Computed values

| compound | symmetry | system | theory | remark | formation energy [eV/atom] | experiment |
|---|---|---|---|---|---|---|
| Br3Cl3GeHg | - | 2D slab | r²SCAN | doubtful: it includes the strain energy of another functional's geometry | -0.72 | - |
| GeN8SiSn4 | Pm | - | GGA-PBEsol | doubtful | -0.02 | - |
| Ge2Ni2Pd3SiV | Pm | - | GGA-PBEsol | - | -0.40 | - |
| scrutinyite-type stannic oxide | - | - | GGA-PBE | - | -1.55 | SnO2 (rutile, P42/mnm): formation enthalpy -138.8 kcal/mol |
| InGaAl2Sb4 (indium gallium aluminum antimonide) | Cm | - | GGA-PBEsol | - | -0.09 | - |
| GaAl4P5 (gallium aluminum phosphide) | I-4 | - | GGA-PBE | doubtful: it includes the strain energy of another functional's geometry | -0.59 | - |
| intermetallic NiAuSn2 | P-3m1 | - | GGA-PBE | - | -0.23 | - |
| In2Te5 (diindium pentatelluride) | I4/m | - | r²SCAN | doubtful: it includes the strain energy of another functional's geometry | -0.31 | In2Te5 (phase not stated): formation enthalpy -175.3 kJ/mol (298.15 K) |
| HfNbSe4 (hafnium niobium selenide) | P2/m | - | GGA-PBE | doubtful: it includes the strain energy of another functional's geometry | -1.03 | - |
| Ga3AlAs2PSb | Pm | - | PET-OMat-S (machine-learned potential) | - | -0.32 | - |
| Ge4SSeTe2 | Pm | - | rVV10 | - | -0.19 | - |
| AsGa6PSb4 | Cm | - | r²SCAN+D3(BJ)-ATM | doubtful: it includes the strain energy of another functional's geometry | -0.28 | - |
| CsKY2Cd2N4 | I-42m | - | PW91 | - | -0.58 | - |
| Be3La2As4 (beryllium lanthanum arsenide) | P-6m2 | - | rSCAN | - | -0.75 | - |
| B35 iron germanide | - | - | GGA-PBEsol | - | -0.20 | - |
| Y3NbO7 (yttrium niobium oxide) | Cmcm | - | MACE-MPA-0+D3(BJ) (machine-learned potential) | - | -3.52 | - |
| AlGa3N3P | Cm | - | r²SCAN | - | -0.59 | - |
| AlGa2In5P3Sb5 | Pm | - | r²SCAN | - | -0.25 | - |
| ClINi | R3m | - | PBE+D3(BJ) | - | -0.52 | - |
| Ge2Ni3Ru5Si2 | Pm | - | GGA-PBE | doubtful: it includes the strain energy of another functional's geometry | -0.22 | - |
| CN2Nb2Ta4 | P1 | - | GGA-PBE | doubtful: it includes the strain energy of another functional's geometry | -0.92 | - |
| Cd2SSe | P3m1 | - | LDA | doubtful: it includes the strain energy of another functional's geometry | -0.59 | - |
| In6Se5S | Cm | - | r²SCAN | doubtful: it includes the strain energy of another functional's geometry | -0.64 | - |
| Ag2CS3 | Cmc21 | - | SevenNet-0 (machine-learned potential) | - | 0.12 | - |
| Ga2AlN3 (gallium aluminum nitride) | Cm | - | AM05 | doubtful: it includes the strain energy of another functional's geometry | -0.82 | - |
| Ca3MgO4 (calcium magnesium oxide) | Pm-3m | - | GGA-PBE | - | -2.78 | - |
| Hf2Ta3Nb3C8 (hafnium tantalum niobium carbide) | Cm | - | GGA-PBEsol | doubtful: it includes the strain energy of another functional's geometry | -0.73 | - |
| intermetallic TiWAl6 | C2/m | - | MACE-MPA-0 (machine-learned potential) | - | -0.30 | - |
| NbWSe4 (niobium tungsten selenide) | Cm | - | PET-OMAD-S (machine-learned potential) | doubtful: it includes the strain energy of another functional's geometry | -0.75 | - |
| CsK2RbN2O16Br2 | C222 | - | GGA-PBE | doubtful | -0.29 | - |
| Ba2HfPbO6 (barium hafnium lead oxide) | P4/mmm | - | GGA-PBEsol | - | -2.64 | - |
| SSeW | P-3m1 | - | PBE+D3(BJ) | - | -0.75 | - |